Calculated properties

## Ag4Zn4Sn3O12 (P3m1)
HSE06 results
lowest energy change on exchanging the positions of two dissimilar atoms: 1.74 eV

## In8W7Se15S7 (R3), elements: metals
r2SCAN results
lowest energy change on exchanging the positions of two dissimilar atoms: 8.80 eV

## NdMg2Ni (Cmcm), elements: metals
r2SCAN results
lowest energy change on exchanging the positions of two dissimilar atoms: 1.26 eV

## Ni7Si (Fm-3m)
r2SCAN results
lowest energy change on exchanging the positions of two dissimilar atoms: 0.31 eV

## CsCu2VSe4 (Ama2), elements: metals
r2SCAN results
lowest energy change on exchanging the positions of two dissimilar atoms: 2.33 eV

## Heusler Ru2ZrSn, elements: metals
r2SCAN results
lowest energy change on exchanging the positions of two dissimilar atoms: 1.64 eV

## TaIrSi (F-43m), elements: metals
r2SCAN results
lowest energy change on exchanging the positions of two dissimilar atoms: 3.87 eV

## L21 ScCo2Ge, elements: metals
r2SCAN results
lowest energy change on exchanging the positions of two dissimilar atoms: 2.50 eV

## FeAlB (Cmcm), elements: metals
r2SCAN results
lowest energy change on exchanging the positions of two dissimilar atoms: 0.97 eV

## GeTeSe (I212121), elements: metals
r2SCAN+rVV10 results
lowest energy change on exchanging the positions of two dissimilar atoms: 2.46 eV

## Tb4Al13 (Im-3m), elements: metals
r2SCAN results
lowest energy change on exchanging the positions of two dissimilar atoms: 2.83 eV

## NbRuSi2 (Pnma), elements: metals
LDA results
lowest energy change on exchanging the positions of two dissimilar atoms: 2.48 eV